compound & case & theory & remark & result \\
\hline
non-crystalline In–Ga–Zn oxide with [In]:[Ga]:[Zn] = 5:1:3 & O atom (bonded to 2 In, 1 Ga and 1 Zn; 2.78 Å from the defect) at interstitial H (charge -1; as H on metal; nearest metals In at 1.9 Å, In at 2.1 Å, Ga at 2.2 Å, Zn at 3.0 Å and Zn at 3.1 Å) & DFT-r2SCAN & such values missed their lab check; a learned potential made the glass; usually not the lowest form at this charge & ¹⁷O C_Q 2.34 MHz; electric field gradient asymmetry parameter 0.10 \\
amorphous phase of InGaZnO$_{4}$ (3 K/ps quench) & O atom (bonded to 2 In and 1 Zn at 1.87 to 2.04 Å), defect-free, quenched sample 5 & r2SCAN with semicore states & such values missed their lab check; a learned potential made the glass & ¹⁷O C_Q 4.57 MHz \\
amorphous In-Ga-Zn oxide (In:Ga:Zn = 2:1:2) & O atom (bonded to 3 In and 1 Zn; 2.73 Å from the defect) at an O vacancy holding one H (charge +1; as H on metal; the missing O was bonded to 1 In, 1 Ga and 1 Zn; nearest metals Ga at 1.8 Å, Zn at 1.9 Å, In at 2.2 Å, In at 3.5 Å and Ga at 3.5 Å) & HSE06 on r2SCAN geometries & such values missed their lab check; a learned potential made the glass; the sign means little, as η is near 1 & ¹⁷O C_Q -2.16 MHz \\
non-crystalline In–Ga–Zn oxide with [In]:[Ga]:[Zn] = 3:1:2 & O atom (bonded to 1 In, 1 Ga and 2 Zn; 3.38 Å from the defect) at an O vacancy (charge 0; the missing O was bonded to 1 In, 1 Ga and 2 Zn; nearest metals Ga at 1.7 Å, Zn at 1.8 Å, Zn at 1.9 Å, In at 2.6 Å and Ga at 3.3 Å) & HSE06 on r2SCAN geometries & such values missed their lab check; a learned potential made the glass & ¹⁷O C_Q -2.73 MHz \\
non-crystalline In–Ga–Zn oxide with [In]:[Ga]:[Zn] = 1:1:4 & O atom (bonded to 1 Ga and 2 Zn; 3.15 Å from the defect) at an O vacancy holding one H (charge -1; as H on metal; the missing O was bonded to 1 In and 3 Zn; nearest metals Ga at 1.5 Å, In at 1.8 Å, Zn at 2.5 Å, Zn at 2.6 Å and Zn at 3.3 Å) & LAK on r2SCAN geometries & such values missed their lab check; a learned potential made the glass; metals trap two of the electrons, and in HSE06 such forms are almost never as stable as charge +1 & ¹⁷O C_Q 4.67 MHz \\
amorphous GaZnO_x (Ga/Zn = 5/1) & O atom (bonded to 3 Ga; 2.99 Å from the defect) at an O vacancy holding one H (charge +1; as H on metal; the missing O was bonded to 3 Ga; nearest metals Ga at 1.8 Å, Ga at 2.0 Å, Ga at 2.0 Å, Zn at 3.2 Å and Ga at 3.4 Å) & HSE06 on r2SCAN geometries & such values missed their lab check; a learned potential made the glass; includes a lasting rearrangement of the glass & ¹⁷O C_Q 2.83 MHz \\
amorphous In$_{2}$O$_{3}$ (a-In$_{2}$O$_{3}$) & O atom (bonded to 4 In; 3.40 Å from the defect) at interstitial H (charge +1; as a hydroxyl; nearest metals In at 2.6 Å, In at 2.6 Å, In at 2.8 Å, In at 2.8 Å and In at 3.5 Å) & DFT-r2SCAN & such values missed their lab check; a learned potential made the glass & ¹⁷O C_Q -2.29 MHz; electric field gradient asymmetry parameter 0.36 \\
non-crystalline In–Ga–Zn oxide with [In]:[Ga]:[Zn] = 4:2:3 & O atom (bonded to 3 In; 3.99 Å from the defect) at interstitial H (charge +1; as a hydroxyl; nearest metals Zn at 2.4 Å, In at 2.5 Å, Zn at 2.6 Å, In at 2.7 Å and Ga at 3.0 Å) & HSE06 on r2SCAN geometries & such values missed their lab check; a learned potential made the glass & ¹⁷O C_Q 5.07 MHz \\
non-crystalline In–Ga–Zn oxide with [In]:[Ga]:[Zn] = 3:2:1 & O atom (bonded to 4 In; 2.90 Å from the defect) at an O vacancy holding two H (charge +2; as one H on metal and a hydroxyl; the missing O was bonded to 2 In, 1 Ga and 1 Zn; nearest metals Ga at 1.9 Å, Zn at 2.4 Å, In at 2.7 Å, In at 3.0 Å and In at 3.7 Å) & HSE06 on r2SCAN geometries & such values missed their lab check; a learned potential made the glass; the sign means little, as η is near 1 & ¹⁷O C_Q 2.67 MHz \\
amorphous In-Ga-Zn oxide (In:Ga:Zn = 1:3:6) & O atom (bonded to 2 Ga; 3.86 Å from the defect) at an O vacancy holding one H (charge -1; as H on metal; the missing O was bonded to 2 Ga and 1 Zn; nearest metals Ga at 1.8 Å, Zn at 2.0 Å, Ga at 2.4 Å, Zn at 2.5 Å and Zn at 3.1 Å) & LAK on r2SCAN geometries & such values missed their lab check; a learned potential made the glass; it may ionize in a larger cell; metals trap two of the electrons, and in HSE06 such forms are almost never as stable as charge +1; the sign means little, as η is near 1 & ¹⁷O C_Q -4.78 MHz \\
amorphous Ga$_{2}$O$_{3}$ (a-Ga$_{2}$O$_{3}$) & O atom (bonded to 3 Ga; 2.35 Å from the defect) at interstitial H (charge -1; as H on metal; nearest metals Ga at 1.7 Å, Ga at 1.8 Å, Ga at 2.6 Å, Ga at 3.2 Å and Ga at 3.4 Å) & DFT-r2SCAN & such values missed their lab check; a learned potential made the glass; usually not the lowest form at this charge & ¹⁷O C_Q 5.59 MHz; electric field gradient asymmetry parameter 0.63 \\
non-crystalline In–Ga–Zn oxide with [In]:[Ga]:[Zn] = 1:3:2 & O atom (bonded to 1 In, 2 Ga and 1 Zn; to 1 In, 1 Ga and 1 Zn without the defect; 3.87 Å from the defect) at interstitial H (charge -1; as a hydroxyl; nearest metals Ga at 2.3 Å, Zn at 2.6 Å, Ga at 2.7 Å, Zn at 2.9 Å and Zn at 3.3 Å) & HSE06 on r2SCAN geometries & such values missed their lab check; a learned potential made the glass; metals trap two of the electrons, and in HSE06 such forms are almost never as stable as charge +1 & ¹⁷O C_Q 2.78 MHz \\
amorphous In-Ga oxide (In:Ga = 1:2) & O atom (bonded to 2 In and 2 Ga; 2.76 Å from the defect) at interstitial H (charge -1; as H on metal; nearest metals In at 1.9 Å, In at 1.9 Å, Ga at 2.7 Å, Ga at 2.8 Å and Ga at 3.3 Å) & DFT-r2SCAN & such values missed their lab check; a learned potential made the glass; usually not the lowest form at this charge & ¹⁷O C_Q 3.51 MHz; electric field gradient asymmetry parameter 0.25 \\
amorphous In-Ga-Zn oxide (In:Ga:Zn = 2:1:1) & O atom (bonded to 2 In and 1 Ga; 4.00 Å from the defect) at interstitial H (charge -1; as H on metal; nearest metals In at 1.9 Å, In at 1.9 Å, In at 2.9 Å, Zn at 3.3 Å and Ga at 3.4 Å) & DFT-r2SCAN & such values missed their lab check; a learned potential made the glass; usually not the lowest form at this charge & ¹⁷O C_Q 5.07 MHz; electric field gradient asymmetry parameter 0.47 \\
non-crystalline In–Ga–Zn oxide with [In]:[Ga]:[Zn] = 2:2:1 & O atom (bonded to 1 In, 2 Ga and 1 Zn at 1.82 to 2.25 Å), defect-free, quenched sample 7 & LAK on r2SCAN geometries & such values missed their lab check; a learned potential made the glass & ¹⁷O C_Q 3.69 MHz \\
amorphous InZnO_x (In/Zn = 1/2) & O atom (bonded to 1 In and 3 Zn; 3.45 Å from the defect) at an O vacancy (charge +2; the missing O was bonded to 1 In and 3 Zn; nearest metals In at 2.3 Å, Zn at 2.4 Å, Zn at 2.5 Å, Zn at 2.7 Å and Zn at 3.3 Å) & HSE06 on r2SCAN geometries & such values missed their lab check; a learned potential made the glass & ¹⁷O C_Q -1.53 MHz \\